diamond cubic elemental silicon, pair made of a Pt substitutional and an interstitial Na atom (Pt_Si–Na_i), charge 0, spin 1/2, about C1 symmetry, nucleus: Si with 1 Pt at 2.32 Å and 3 Si at 2.33 to 2.38 Å, 2.32 Å from the atom with the most spin by HSE (remark: the ground state is unsure; the isotropic part lacks core polarization) -> ²⁹Si Fermi contact term -56.0 MHz, ²⁹Si dipolar hyperfine coupling T (A∥ = a_iso + 2T) -11.9 MHz
4H-carborundum, Ru dopant on a Si site (RuSi), 4H polytype, charge +1, spin 1/2, on the hexagonal site of Si, about C1 symmetry, nucleus: Si with 4 C at 1.88 to 1.91 Å, 3.1 Å from the atom with the most spin by r2SCAN on HSE06 geometries (remark: sensitive to the k-mesh; the isotropic part lacks core polarization) -> ²⁹Si Fermi contact term -30.5 MHz, ²⁹Si dipolar hyperfine coupling T (A∥ = a_iso + 2T) -4.23 MHz
α-quartz silicon(IV) oxide (P3_221), pair made of a Ga dopant on a Si site and a Zr dopant on a Si site (GaSi–ZrSi), charge 0, spin 1/2, about C1 symmetry, nucleus: Si with 4 O at 1.60 to 1.62 Å, 3.46 Å from the atom with the most spin by HSE (remark: HSE06, which gave the structure, may spread the hole too far; the isotropic part lacks core polarization) -> ²⁹Si Fermi contact term 7.86 MHz, ²⁹Si dipolar hyperfine coupling T (A∥ = a_iso + 2T) -0.63 MHz
zinc blende SiGe, Re dopant on a Si site (ReSi), an ordered alloy, charge +1, spin 1, about Td symmetry, nucleus: Si with 4 Ge at 2.40 Å, 7.85 Å from the atom with the most spin, mean of 12 alike by DD-PBE0 on HSE06 geometries (remark: the isotropic part lacks core polarization) -> ²⁹Si Fermi contact term -0.67 MHz, ²⁹Si dipolar hyperfine coupling T (A∥ = a_iso + 2T) 0.10 MHz